Within r²SCANh, La6Zn4O13 (space group Cm) is found to have a computed bandgap of 2.77 eV.